Computed values

K3OBr (P4/mbm), (100) surface, 18.2 Å film by HSE06 hybrid DFT => surface energy γ 0.27 J m-2
anti-CdI2-type Ti2O (P-3m1, No. 164), hydrogen substitutional on oxygen, 1/9 substitution by r2SCAN meta-GGA => DOS within ~0.4 eV of E_F 0.464 states/eV per atom
Sr3InAlSi2 (Imm2), (010) surface, 7.2 Å film by r2SCAN meta-GGA => surface energy γ 0.89 J m-2
RbBC4N4 (I4_1/a, No. 88) by r²SCAN+rVV10 => theoretical largest eigenvalue gap in the neighborhood of the Fermi level 6.587 eV, theoretical E_gap (HOMO-LUMO) 6.587 eV
Ga3RuSc (Pm-3m, No. 221) by r²SCAN+D3(BJ)-ATM => DOS within ~0.4 eV of E_F 0.332 states/eV per atom
CoFe4Mn4 (I4/mmm, No. 139) by MS0 => total magnetic moment per atom 1.59 μ_B/atom
scheelite-type MoBaO4 (I4_1/a, No. 88), phosphorus substitutional on molybdenum, 1/4 substitution by HSE06 hybrid DFT => theoretical largest eigenvalue gap in the neighborhood of the Fermi level 3.881 eV, theoretical E_gap (HOMO-LUMO) 1.124 eV, total spin moment per cell 1 Bohr magnetons, highest spin moment of any atom 0.198 Bohr magnetons [lab value: undoped MoBaO4 (scheelite, I41/a): optical gap 4.5 eV (powder, ball-milled 5 h at 500 rpm, crystallite size 24 nm, UV-Vis absorption)]
Au2CuAgGe8P8 (P2) by BEEF-vdW (remark: doubtful: it includes the strain energy of another functional's geometry) => E_f 0.19 eV atom⁻¹
Zr6RuTe2 (P31m), Se substituting for Te, 1 in 6 by r²SCAN+SOC (remark: doubtful: it includes the strain energy of another functional's geometry) => substitution energy -0.53 eV
Sc3GeS2 (P-3m1, No. 164) by SG4 (remark: doubtful: it includes the strain energy of another functional's geometry) => E_f -1.56 eV atom⁻¹
PbSnS2 (Pmmn), (010) surface, 11.7 Å film by HSE06 hybrid DFT => theoretical E_g^dir 1.508 eV
Y3In3Se2S4 (P1) by r2SCAN meta-GGA (remark: doubtful: this method may have relaxed the cell to another structure than the given one) => V/N 28.2 Å3/atom
Ag2Ra2LiNaAs4 (C222, No. 21) by r2SCAN meta-GGA => average distance d_avg from Na to the 4 nearest atoms 2.865 Å
Nb3ZrC2N2 (P4/mmm, No. 123) by r2SCAN meta-GGA => a-axis length 3.170 Å, cell parameter along the c axis 9.035 Å
SnPb3Se4, slab cut parallel to the (110) plane, approx. thickness: 12 Å, orientation: {100} (parent cubic basis), substitution: Ge for outermost Sn by HSE06 hybrid DFT => theoretical E_gap 1.32 eV
RbSbS2 (P-1, No. 2), lead substitutional on antimony (site 2 of 2), 12.5% Pb doping by r2SCAN meta-GGA => total spin moment per cell 1 Bohr magnetons, highest spin moment of any atom 0.213 Bohr magnetons
K3Ta2NbO9 (Cmmm), neutral Ta vacancy, 30-atom cell by HSE06 hybrid DFT => total spin moment per cell 5 Bohr magnetons, highest spin moment of any atom 0.993 Bohr magnetons
TiHf3Ba4O12 (Amm2, No. 38), neutral missing oxygen atom (site 1 of 5), 40-atom simulation cell by r2SCAN meta-GGA (remark: doubtful) => total spin moment per cell 0.268 Bohr magnetons, highest spin moment of any atom 0.030 Bohr magnetons
AlCuPdRh (F-43m, No. 216), neutral copper-on-rhodium antisite, 32-atom simulation cell by DFT (PBEsol) => DOS within ~0.4 eV of E_F 0.285 states/eV per atom
BiCoRbCl6 (P312, No. 149) by r2SCAN meta-GGA (remark: doubtful) => harmonic mean of the directional hole effective masses 3.877 m0
Pd5MnS (P4/mmm, No. 123), vanadium substitutional on manganese, 1/4 substitution by SevenNet-0 (machine-learned potential) => substitution energy -0.01 eV
In2PdCa(001) (Cmcm, No. 63), 7.7 Å thick film by vdW-DF3-opt1 (remark: doubtful) => DOS within ~0.2 eV of E_F 0.636 states/eV per atom
InAu2Hf2(100) (P4_2/mnm, No. 136), 11.2 Å thick film by HSE06 hybrid DFT => DOS within ~0.2 eV of E_F 0.489 states/eV per atom
Sr2CdO3 (Immm), (100) surface, 10.6 Å film by OFR2 => VBM depth below vacuum 3.53 eV